Calculated properties

monoclinic C14H10IN [Cc, no. 9] | r2SCAN+rVV10 | heat of formation 0.05 eV/atom
monoclinic LiTl3U2S6 [C2/m, no. 12] | r2SCAN+rVV10 | heat of formation -1.28 eV/atom
tetragonal Sc3TiIr4 [P4/mmm, no. 123] | DFT (r2SCAN) | heat of formation -1.06 eV/atom
K2AgCoF6 [P-1] | r2SCAN+U | heat of formation -2.38 eV/atom
tetragonal YRhPtSi2 [I-4m2, no. 119] | DFT (r2SCAN) | heat of formation -1.15 eV/atom
ReTc2Se4 [P1] | DFT (r2SCAN) | heat of formation -0.51 eV/atom
tetragonal KHgI [P4/nmm, no. 129] | r2SCAN+rVV10 | heat of formation -1.03 eV/atom
orthorhombic Ce2PaO6 [Immm, no. 71] | DFT (r2SCAN) | heat of formation -3.92 eV/atom
triclinic TlCu2OsCl8 [P-1, no. 2] | r2SCAN+rVV10 | heat of formation -0.80 eV/atom
tetragonal Hf4IrAu [P4/mmm, no. 123] | DFT (r2SCAN) | heat of formation -0.59 eV/atom
Cs2TeI4Cl2 [I4/mmm] | r2SCAN+rVV10 | heat of formation -1.15 eV/atom
orthorhombic MgNiVO(PO4)2 [Pnma, no. 62] | r2SCAN+U | heat of formation -2.46 eV/atom
monoclinic Cr3O5(OH) [Cm, no. 8] | r2SCAN+U | heat of formation -2.01 eV/atom
trigonal Cs2RbSb2Br9 [P-3m1, no. 164] | r2SCAN+rVV10 | heat of formation -1.32 eV/atom
MnZn5 [Cmmm] | DFT (r2SCAN) | heat of formation -0.06 eV/atom
tetragonal LaAgBiSb [P4/nmm, no. 129] | r2SCAN+rVV10 | heat of formation -0.81 eV/atom